LAK predicts that Ga4Al2N5P (space group Cm) has a 50th-percentile optical transition energy of 7.587 eV.

GGA-PBEsol predicts that Ca2LuPd7P3 (space group I-4m2) has a bulk modulus of 132 GPa.

MACE-MPA-0 (machine-learned potential) predicts that Ni6ZnGe (space group P-6m2) has a formation energy per atom of -0.2 eV per atom.

SevenNet-l3i5 (machine-learned potential) predicts that CsScS2 (space group P63/mmc) has a bulk modulus of 47 GPa.

GGA-PBEsol gives Rb2CdGeSe4 (space group I-4) (+1.5% shear strain between [100] and [001]) a reciprocal of the direction-averaged inverse hole effective mass of 0.646 m_0, a strain energy of 0.192 meV/atom and a shearing stress of 0.132 GPa.

HSE gives Ruddlesden-Popper Ba2ZrO4 (space group I4/mmm) (+4.5% shear strain between [001] and [100]) an average nearest-neighbor distance of 2.250 Å and a longest center-to-vertex distance in the Ba coordination polyhedron of 3.003 Å.

HSE gives Ga4B3As7 (space group R3m) (-2% biaxial strain in the (0001) plane) a unit-cell parameter a of 3.663 Å, a unit cell dimension c of 65.57 Å, a ρ_calc of 5.465 g cm⁻³, an average nearest-neighbor distance of 2.195 Å, a shortest center-to-vertex distance in the As coordination polyhedron of 2.067 Å and a longest center-to-vertex distance in the As coordination polyhedron of 2.444 Å.

WC predicts that Lu3ScHfN4 (space group Cm) (+4.5% shear strain between [010] and [100]) has a calculated band gap of 0.0 eV.

optPBE-vdW predicts that Mg2InSbO6 (space group R3) has a modulus of rigidity (Hill average) of 78.01 GPa, a Young's modulus (Voigt–Reuss–Hill average) of 198.9 GPa, a C11 of 265.4 GPa, a C12 of 107.2 GPa and a C13 of 86.44 GPa.

MACE-MPA-0 (machine-learned potential) predicts that CaFeIrGe2 (space group I-4m2) (+1.5% biaxial strain in the (100) plane) has a strain energy of 4.198 meV/atom and a direction-averaged in-plane stress σip (positive for tension) of 2.484 GPa.

TM gives Sr2YRuO6 (space group C2/m) a magnetic moment of 0.3 μB per atom.

r²SCAN predicts that TiVCr2N4 (space group Pmmm) has an average volume per atom of 9 Å³ per atom.